Q: What does optB88-vdW//rev-vdW-DF2 give for the dissociation of adsorbed RhF3 into adsorbed RhF2 and F on Rh(111) (remark: this method puts whole depositions too far uphill)?
A: The reaction energy E_rxn, non-interacting separate adsorbates is -0.08 eV.

Q: What does optB88-vdW//r2SCAN+rVV10 give for the reaction N-H* + Ru(EtCp)2 → N-Ru(EtCp)* + EtCpH (Ru(EtCp)2 = bis(ethylcyclopentadienyl)ruthenium) at a full inhibitor layer of dichlorodimethylsilane (bound by SiMe2Cl2 + H* → SiC2H6Cl* + HCl; 2.6 per nm²) on amorphous Si3N4 with 4.3 NH2 and 4.3 NH per nm² (1.16 nm² cell) (remark: not checked against measurements; its edge-sharing tetrahedra may be unusually reactive; one patch of a glass that a learned potential made; the slab has a lower form)?
A: The energy of the adsorbed products relative to the separated reactants is 2.67 eV.

Task: estimate the rev-vdW-DF2 result for the reaction Al(acac)I* → AlI* + acac* on Al/Ir-terminated IrAl(110) (acac: acetylacetonate) (remark: this method puts whole depositions too far uphill).
Answer: reaction energy E_rxn, non-interacting separate adsorbates 0.90 eV

Q: What does r2SCAN+rVV10//rev-vdW-DF2 give for Ti(N(CH3)2)2Cl2* + AlCl2* → Ti(N(CH3)2)2Cl* + AlCl3* on the Al-terminated Al3Ti(110) surface (remark: this method puts whole depositions too far uphill)?
A: The reaction energy E_rxn, non-interacting separate adsorbates is -0.08 eV.

Q: What does RPBE//rev-vdW-DF2 give for breakdown of MoO2(C2H4)Br already adsorbed on molybdenum (110) into MoO2Br* and C2H4* (remark: this method puts whole depositions too far uphill)?
A: The reaction energy E_rxn, non-interacting separate adsorbates is -0.34 eV.

Q: What does RPBE//rev-vdW-DF2 give for dissociation of adsorbed CH2CCHCCH2 into adsorbed CH2CCHCCH and an adsorbed H atom on Si-terminated PtSi(011) (axes b < a < c) (remark: not checked against measurements)?
A: The reaction energy E_rxn, non-interacting separate adsorbates is -0.27 eV.

Q: What does optB88-vdW//rev-vdW-DF2 give for the loss of iodine from Al(CH3CH(CH2)CH3)2I* to form Al(CH3CH(CH2)CH3)2* and I* on aluminum-terminated Al3Ta(110) (remark: this method puts whole depositions too far uphill)?
A: The reaction energy E_rxn, non-interacting separate adsorbates is 0.05 eV.

Task: estimate the rev-vdW-DF2 result for the reaction RuO(dmpd)* → Ru(dmpd)* + O* on Ru(10-11) (dmpd: 2,4-dimethylpentadienyl) (remark: this method puts whole depositions too far uphill).
Answer: reaction energy E_rxn, non-interacting separate adsorbates -0.50 eV

Q: What does r2SCAN+rVV10//rev-vdW-DF2 give for Al(CH3CH(CH2)CH3)3Cl* → Al(CH3CH(CH2)CH3)3* + Cl* on the Al-terminated θ-CuAl2(001) surface (remark: this method puts whole depositions too far uphill)?
A: The reaction energy E_rxn, non-interacting separate adsorbates is 0.06 eV.

Task: estimate the rev-vdW-DF2 result for the reaction Al(iPr-amd)(C2H5)* → Al(C2H5)* + iPr-amd* on Al/Co-terminated CoAl(110) (iPr-amd: N,N'-diisopropylacetamidinate) (remark: this method puts whole depositions too far uphill).
Answer: reaction energy E_rxn, non-interacting separate adsorbates -0.10 eV

Task: estimate the rev-vdW-DF2 on r2SCAN+rVV10 geometries result for the reaction In-O + H2O → In-OH + H-O of one molecule with one In-O bond in amorphous In2O3 (at one 2.07 Å bond picked for a low transition state and for a low product, with the attacked In bonded to 5 O, and the leaving O to 3 In at angles of 90° and 143° to the bond) (remark: the same calculation in r2SCAN+rVV10 missed its lab check on reaction energies; a learned potential made the glass; other bonds change too; the search is unsure in glasses with a metal; the attacked bond doesn't fully break).
Answer: overall reaction energy from the free gas molecule and guest-free glass to the product (negative if downhill) -0.31 eV

Q: What does r2SCAN+rVV10 give for the reaction O-H* + SiMe3(NMe2) → O-SiMe3* + HNMe2 (SiMe3(NMe2) = (dimethylamino)trimethylsilane) on amorphous InGaZnO4 surface bearing 6.9 OH groups per nm² (surface cell area 1.16 nm²) (remark: not checked against measurements; one patch of a glass that a learned potential made; the slab has a lower form)?
A: The energy of the adsorbed products relative to the separated reactants is -1.50 eV, the ΔE, separated reactants → separated products is -0.93 eV and the by-product desorption energy is 0.56 eV.

Q: What does r2SCAN+rVV10 give for the reaction H* + H* → H2(g) (recombinative desorption) at neighbouring atoms of two dimers in one row (Si-H and Si-H) on otherwise clean Si0.25Ge0.75(001)-(2×1) coherently strained to Si (−3.0% strain) (2.36 nm² supercell) (remark: not checked against measurements; a state with two lone dangling bonds may have a lower, spin-polarized form; one random arrangement of the alloy)?
A: The energy change of reaction, final state = separated products is 1.76 eV, the reaction energy ΔE before by-product desorption, products adsorbed is 1.69 eV and the product desorption energy is 0.06 eV.

Q: What does RPBE//rev-vdW-DF2 give for the reaction TaCp(CO)3* → Ta(CO)3* + (Cp)* on Si-terminated TaSi2(10-12) (remark: this method puts whole depositions too far uphill; the surface itself rearranges)?
A: The reaction energy E_rxn, non-interacting separate adsorbates is 0.03 eV.

Task: estimate the rev-vdW-DF2 result for CH2N* → CH2* + N* on the Mo/N-terminated β-Mo2N(001) surface (remark: not checked against measurements).
Answer: reaction energy E_rxn, non-interacting separate adsorbates -0.35 eV

Task: estimate the optB88-vdW//rev-vdW-DF2 result for the reaction Ni(Cp)* → Ni(cyclo[CCHCHCHCH])* + H* on Ni/Si-terminated NiSi(010) (axes b < a < c) (remark: this method puts whole depositions too far uphill).
Answer: reaction energy E_rxn, non-interacting separate adsorbates 0.13 eV

Task: estimate the optB88-vdW//r2SCAN+rVV10 result for the reaction O-H* + HfCpCl3 → O-Hf(C5H5)Cl2* + HCl (HfCpCl3 = trichloro(cyclopentadienyl)hafnium) at a full inhibitor layer of (dimethylamino)trimethylsilane (bound by SiMe3(NMe2) + H* → SiC3H9* + C2H7N; 2.5 per nm²) on amorphous HfO2 surface bearing 6.7 OH groups per nm² (surface cell area 1.19 nm²) (remark: not checked against measurements; one patch of a glass that a learned potential made).
Answer: ΔE, separated reactants → separated products -0.07 eV

Task: estimate the ωB97M-V//r2SCAN+rVV10 result for the reaction OH* + iPrOH → OiPr* + H2O (iPrOH = isopropanol) on model SiOCH: methylated a-SiO2, 2.8 Si-CH3 nm⁻², 1.4 OH nm⁻² (surface cell area 1.45 nm²) (remark: not checked against measurements; one patch of a glass that a learned potential made; the slab may have a lower form).
Answer: energy of the adsorbed products relative to the separated reactants -0.60 eV, ΔE, separated reactants → separated products -0.33 eV and by-product desorption energy 0.27 eV

Task: estimate the r2SCAN+rVV10 result for the reaction Mo(MeCp)(CO)2(NO) → Mo(MeCp)(CO)(NO)* + CO* (Mo(MeCp)(CO)2(NO) = dicarbonyl(methylcyclopentadienyl)(nitrosyl)molybdenum) on bare W(110) (1.13 nm² cell) (remark: not checked against measurements).
Answer: energy of the adsorbed products relative to the separated reactants -7.12 eV

Q: What does HSE06-D3(BJ)//r2SCAN+rVV10 give for the etch step (*Si)2(*SiF)GeF + F2(g) → (*Si)2GeF2 + *SiF2 (F2 breaking the Ge-Si dimer bond; Ge in place of the reacting Si atom) on Si(100)-(2×1):F with one F on each dimer atom (1.18 nm² supercell) (remark: not checked against measurements)?
A: The ΔE from the separated reactants to the product is -7.36 eV.

Task: estimate the RPBE//rev-vdW-DF2 result for the reaction cyclo[CH(SiH3)CHCHCHCH]* → (Cp)* + SiH3* on Si-terminated Mo3Si(110) (remark: not checked against measurements).
Answer: reaction energy E_rxn, non-interacting separate adsorbates -0.09 eV

Q: What does rev-vdW-DF2//r2SCAN+rVV10 give for the reaction SiH4(g) → SiH3* + H* (dissociative adsorption) at the two atoms of one dimer (bare As and bare As) on clean GaAs(001) with the c(4×4)β reconstruction (central dimer of the block, 1.28 nm² surface cell) (remark: not checked against measurements; other bonds change too)?
A: The ΔE_rxn from the separated reactants to the product is 0.72 eV.

Task: estimate the RPBE//rev-vdW-DF2 result for the decomposition of an adsorbed C6 chain to adsorbed CCCCC and a carbon adatom on silicon-terminated NiSi2(111) (chain-C6: a chain of bare carbon atoms) (remark: not checked against measurements; the surface itself rearranges).
Answer: reaction energy E_rxn, non-interacting separate adsorbates 1.49 eV

Q: What does optB88-vdW//rev-vdW-DF2 give for the reaction AlBrI* → AlI* + Br* on Al/Sc-terminated Al3Sc(111) (remark: this method puts whole depositions too far uphill)?
A: The reaction energy E_rxn, non-interacting separate adsorbates is -0.10 eV.